First-principles data

Crystal & Case & Method & Remark & C 1s binding energy (referenced to the vacuum level of the adsorbate-free surface, calibrated to one measured line) [eV] \\
\hline
amorphous SiO$_{2}$ surface at a coverage of 4.1 OH per nm² & C atom (in C8H25MoN4; bonded to 3 H and N; one of 8 alike) of reacted Mo(NMe2)4 (turned into C8H25MoN4 (with H from the slab, on O)), coverage = 0.69/nm2 & PBEsol ΔSCF on r2SCAN+rVV10 geometries & its lab check passed, but had no case like this; one small patch, and a learned potential made the glass; the surface is metastable, as it has a lower form; other products may be lower & 290.28 \\